DFT results

PET-OMat-S (machine-learned potential) gives CoSe (space group No. 194) a softest optical mode frequency at q = 0 (negative if unstable) of 84.64 cm-1.